Computed values

When Y replacing Si in zinc-blende SiC (net charge -1 e) is calculated with r2SCAN, the onsite force constant Φii of the yttrium atom along any direction is 22.2 eV/Å².